Compound & Space group & Theory & Result \\
\hline
Ga$_4$Se$_3$Te$_3$ & Cm & r2SCAN+D3(BJ) & electron band mass 0.33 m₀ \\
CaTiGa & P4/nmm & PET-MAD-S 1.6 (machine-learned potential) & mean atomic volume 23.0 Å³/atom \\